Simulation summary

Calculations on CoNiPt₂Se₈ [P1, triclinic] with r2SCAN+rVV10 yield an average bond length from Ni to its 6 closest atoms of 2.405 Å.